DFT results

With binary-encounter-Bethe (BEB) theory on Hartree-Fock orbitals with an ωB97M-V threshold, we obtain for gaseous Ni(allyl) (name: (allyl)nickel) (remark: not checked against measurements; its ionization threshold is unsure; Hartree-Fock's electronic state may differ from DFT's) a peak value of the total electron ionisation cross-section Q<sub>ion</sub> of 10.3 Å² and an electron ionization (EI) cross-section peak energy of 74 eV.
Calculations on gaseous OsCp (name: (cyclopentadienyl)osmium) with binary-encounter-Bethe (BEB) theory on Hartree-Fock orbitals with an ωB97M-V threshold (remark: not checked against measurements; Hartree-Fock's electronic state may differ from DFT's; a structure keeps a stray imaginary mode) yield a peak value of the total electron ionisation cross-section Q<sub>ion</sub> of 17.2 Å² and an electron ionization (EI) cross-section peak energy of 68 eV.
Calculations on gaseous GeFCl3 (name: trichlorofluorogermane) with binary-encounter-Bethe (BEB) theory on Hartree-Fock orbitals with an ωB97M-V threshold yield a peak value of the total electron ionisation cross-section Q<sub>ion</sub> of 11.7 Å².
Calculations on gaseous MgEtCl (name: chloro(ethyl)magnesium) with binary-encounter-Bethe (BEB) theory on Hartree-Fock orbitals with an ωB97M-V threshold (remark: not checked against measurements) yield a peak value of the total electron ionisation cross-section Q<sub>ion</sub> of 11.8 Å² and an electron ionization (EI) cross-section peak energy of 66 eV.
With binary-encounter-Bethe (BEB) theory on Hartree-Fock orbitals with an ωB97M-V threshold, we obtain for gaseous SiH2(SMe) (name: dihydrido(methanethiolato)silicon) (remark: not checked against measurements) a peak value of the total electron ionisation cross-section Q<sub>ion</sub> of 10.8 Å² and an electron ionization (EI) cross-section peak energy of 62 eV.
Calculations on gaseous mmp (name: 1-methoxy-2-methyl-2-propoxyl radical) with binary-encounter-Bethe (BEB) theory on Hartree-Fock orbitals with an ωB97M-V threshold yield a peak value of the total electron ionisation cross-section Q<sub>ion</sub> of 15.3 Å².
With binary-encounter-Bethe (BEB) theory on Hartree-Fock orbitals with an ωB97M-V threshold, we obtain for gaseous PbBr2 (name: lead dibromide) (remark: not checked against measurements; too low, as an outer core shell is left out) a peak value of the total electron ionisation cross-section Q<sub>ion</sub> of 12.5 Å² and an electron ionization (EI) cross-section peak energy of 56 eV.
With binary-encounter-Bethe (BEB) theory on Hartree-Fock orbitals with an ωB97M-V threshold, we obtain for gaseous Zr(OH)4 (name: tetrahydroxozirconium) (remark: not checked against measurements; Hartree-Fock's electronic state may differ from DFT's) a peak value of the total electron ionisation cross-section Q<sub>ion</sub> of 11.4 Å² and an electron ionization (EI) cross-section peak energy of 92 eV.
With binary-encounter-Bethe (BEB) theory on Hartree-Fock orbitals with an ωB97M-V threshold, we obtain for gaseous ReO2H (name: hydridodioxorhenium) (remark: not checked against measurements; its ionization threshold is unsure; Hartree-Fock's electronic state may differ from DFT's; a ground state's spin is unsure) a peak value of the total electron ionisation cross-section Q<sub>ion</sub> of 6.93 Å² and an electron ionization (EI) cross-section peak energy of 92 eV.
Calculations on gaseous Mn(O2CH) (name: (formato)manganese) with binary-encounter-Bethe (BEB) theory on Hartree-Fock orbitals with an ωB97M-V threshold (remark: not checked against measurements; Hartree-Fock's electronic state may differ from DFT's) yield a peak value of the total electron ionisation cross-section Q<sub>ion</sub> of 7.67 Å² and an electron ionization (EI) cross-section peak energy of 90 eV.
Calculations on gaseous SnCpMe3 (name: (cyclopentadienyl)trimethyltin) with binary-encounter-Bethe (BEB) theory on Hartree-Fock orbitals with an ωB97M-V threshold (remark: not checked against measurements) yield a peak value of the total electron ionisation cross-section Q<sub>ion</sub> of 23.9 Å² and an electron ionization (EI) cross-section peak energy of 70 eV.
With binary-encounter-Bethe (BEB) theory on Hartree-Fock orbitals with an ωB97M-V threshold, we obtain for gaseous CoBr(CO)3 (name: bromotricarbonylcobalt) (remark: not checked against measurements; Hartree-Fock's electronic state may differ from DFT's; a ground state's spin is unsure) a peak value of the total electron ionisation cross-section Q<sub>ion</sub> of 13.7 Å² and an electron ionization (EI) cross-section peak energy of 88 eV.